{"compound": "TaC", "space_group": "Fm-3m", "system": "S trapped at a vacancy of C, S next to 6 Ta and 12 C, including the vacancy's formation, S taken from H2S with release of H2, removed C referred to the pure element", "method": "PBEsol on rescaled r²SCAN geometries", "remark": "not checked against measurements", "solution energy (without zero-point energy) [eV]": 1.75, "solution energy (with zero-point energy from r2SCAN) [eV]": 1.69}
{"compound": "clean (110) surface of GaSb", "system": "reaction Si2H6(g) → SiH3* + SiH3* (dissociative adsorption; SiH3 goes to the Sb atom and SiH3 to the Ga atom) at two bonded surface atoms (bare Ga and bare Sb), in-plane supercell area 1.58 nm²", "method": "r²SCAN+rVV10", "remark": "this method missed its lab check on barriers", "activation barrier (from the adsorbed state) [eV]": 1.56, "transition-state energy (relative to the separated reactants) [eV]": 1.00, "reverse barrier [eV]": 1.85, "overall barrier (largest rise from any state to a later one) [eV]": 1.56}
{"compound": "LaAlO3 in the amorphous state", "system": "reaction La-O + HCl → La-Cl + H-O of one molecule with one La-O bond, typical La–O bond of 2.7 Å, with 7 O around the attacked La and 2 Al plus 2 La on the leaving O, at angles of 77°, 92° and 134° to the bond, after reaction", "method": "r²SCAN+rVV10", "remark": "a learned potential made the glass; other bonds change too; the molecule falls apart with no barrier; the attacked bond doesn't fully break", "distance from the attacked La to the leaving O [Å]": 2.63, "distance from the attacked La to the molecule's Cl [Å]": 2.98, "distance from the molecule's Cl to the transferred H [Å]": 2.88, "distance from the leaving O to the transferred H [Å]": 1.00}
{"compound": "rock-salt PbSe", "space_group": "Fm-3m", "system": "W on Pb's site, with the pure elements as reservoirs", "method": "r²SCAN+rVV10 with HSE06 band edges", "remark": "not checked against measurements", "formation energy with Fermi level in mid gap [eV]": 2.68, "most stable charge with Fermi level in mid gap [e]": 2}
{"compound": "cubic Y2O3", "space_group": "Ia-3", "system": "Al on Y's site next to Hf on Y's site, charge 0, spin 1/2, on the Y site with 6 O at a mean 2.28 Å and the Y site with 6 O at a mean 2.28 Å, about C1 symmetry, nucleus: Y with 6 O at 2.24 to 2.52 Å, with the most spin", "method": "DD-PBE0 on HSE06 geometries", "net spin on the atom (in its Voronoi cell) [electrons]": 0.203}
{"compound": "AlRu", "space_group": "Pm-3m", "system": "vacancy-mediated migration of Sb, Al-substitutional, in a pair with V_Al, rich limits at Δμi = 0 or zero vacancy formation energy, whichever is reached first, without other compounds", "method": "optB86b-vdW on r²SCAN geometries", "remark": "the same calculation in r2SCAN missed its lab check; a structure wasn't relaxed in its final electronic state; the vacancy wasn't relaxed in its final electronic state; diffusion in real samples may be far faster", "activation energy of diffusion with equilibrium vacancies (Ru-rich) [eV]": 5.35, "activation energy of diffusion with equilibrium vacancies (Al-rich) [eV]": 6.61}
{"compound": "4H-SiC", "space_group": "P63mc", "system": "Ge-Mg pair (Ge_Si–Mg_Si), on a hexagonal Si lattice site and a quasi-cubic Si lattice site, respectively, total spin moment 1 μB in the -1 charge state and 0 μB in the -2 charge state", "method": "HISS", "remark": "the pair isn't bound at some charges; such values missed their lab check", "emission width at 0 K (electron capture at charge -1) [eV]": 0.45, "emission width at 0 K (hole capture at charge -2) [eV]": 0.40}
{"compound": "a-Ga-Zn-O (cation ratio Ga:Zn = 1:1)", "system": "Zn atom (bonded to 4 O; 3.68 Å from the defect) at an O vacancy (charge 0; the missing O was bonded to 3 Ga; nearest metals Ga at 1.6 Å, Ga at 1.7 Å, Ga at 2.4 Å, Zn at 3.0 Å and Zn at 3.4 Å)", "method": "DFT (r2SCAN)", "remark": "not checked against measurements; a learned potential made the glass; with the core hole its sign may differ", "initial-state Zn 1s binding-energy shift (relative to its element's mean in the defect-free film) [eV]": -0.02, "initial-state Zn 1s binding-energy shift (relative to the same atom without the defect) [eV]": 0.13}
{"compound": "the gas-phase ligand exchange HfI4 + SiCl4 → HfClI3 + SiCl3I", "method": "PBE0-D3(BJ)//ωB97X-D3(BJ)", "remark": "not checked against measurements", "reaction enthalpy at 298 K [kJ/mol]": 3.4}
{"compound": "Y substituting for Hf at the (-111) twin boundary in monoclinic HfO2", "system": "charge -1, one solute atom per 1.32 nm²", "method": "DFT (PBEsol)", "remark": "not checked against measurements; no finite-size charge correction; the two grains differ in potential", "segregation energy from a substitutional site in bulk HfO2 (negative if bound) (most stable site) [eV]": -0.61}
{"compound": "reaction Rh(EtCp)(chd)* → Rh(cyclo[CH2CHCHCHCHCH])(EtCp)* + H* on Rh(211) precovered with 7.3 CO per nm²", "system": "1.78 nm² cell, chd: 1,3-cyclohexadiene", "method": "optB88-vdW//rev-vdW-DF2", "remark": "the same calculation in rev-vdW-DF2 missed its lab check on clean surfaces' barriers; the barrier may be far too high, as the path may not begin at the reactant's lowest pose; the barrier may be too low, as DFT didn't follow the whole path", "activation barrier from the adsorbed reactant [eV]": 1.88, "energy of the transition state relative to the gas-phase reactant [eV]": -0.95}
{"compound": "HfN", "space_group": "Fm-3m", "system": "freestanding 2.25-nm-thick (100)-oriented thin film, at 300 K, for charge transport in the [011] direction in a slab of 10 atomic planes", "method": "PBEsol + non-self-consistent spin-orbit coupling on rescaled r²SCAN geometries", "remark": "not checked against measurements", "ballistic conductance per width (Fermi level shifted by -0.2 eV) [G₀/nm]": 28.3, "ballistic conductance per width (Fermi level shifted by -0.1 eV) [G₀/nm]": 28.8, "ballistic conductance per width (Fermi level shifted by +0.1 eV) [G₀/nm]": 30.5, "ballistic conductance per width (Fermi level shifted by +0.2 eV) [G₀/nm]": 30.3}